Calculated properties

| formula | case | theory | remark | EB(Ru 3d5/2) − EB(substrate Ru 3d5/2) [eV] |
|---|---|---|---|---|
| bare RuAl(110) | surface Ru atom (bonded to H, 6 Al and 4 Ru, and to 2 C of the adsorbate; 0.2 Å above the adsorbate-free surface's top heavy atom; one of 2 alike) beside reacted GaEt3 (split into C2H5Ga (on Al and Ru) and 2 × C2H5 (on Ru)), coverage 1.00 per nm² | RPBE ΔSCF on r2SCAN+rVV10 geometries | its lab check passed, but had no case like this; other products may be lower | 0.45 |